First-principles data

| Crystal | System | Functional | Remark | qB(reacting Ta, TS) from Bader charge analysis [e] | qB(reacting C, TS) from Bader charge analysis [e] | qB(reacting H, TS) from Bader charge analysis [e] |
|---|---|---|---|---|---|---|
| bare cubic TaN(100), distorted | reaction Hf(OiPr)4 → C12H27HfO4* + H* (by C-H scission, on the surface's metal atoms; Hf(OiPr)4 = tetraisopropoxohafnium), 1.54 nm² cell | r2SCAN+rVV10 | a structure isn't fully relaxed; the ideal slab's distortion is peculiar to this cell | 1.86 | -0.25 | -0.17 |